Simulation summary

r2SCAN+rVV10 run on ordered Sn0.5Ge0.5Te (Fd-3m, #227) finished: magnetization M = 0.00 μB/atom